Compound, Case, Functional, Remark, Zn 1s BE shift (initial state only) vs. mean Zn BE of the defect-free film [eV], "Initial-state contribution to the Zn 1s binding energy shift, referenced to the same atom with no defect present [eV]"
amorphous InGaZnO4 of low density (5.53 g/cm³), "Zn atom (bonded to 4 O; 3.42 Å from the defect) at an O vacancy holding one H (charge -1; as H on metal; the missing O was bonded to 1 In and 2 Ga; nearest metals Ga at 1.6 Å, In at 2.1 Å, Ga at 2.5 Å, Zn at 3.4 Å and In at 3.5 Å)", r2SCAN meta-GGA, "not checked against measurements; a learned potential made the glass; metals trap two of the electrons, and in HSE06 such forms are almost never as stable as charge +1; includes a lasting rearrangement of the glass; without the cell's charged background, about 0.2 eV higher per unit of positive charge; with the core hole its sign may differ", -0.07, -0.03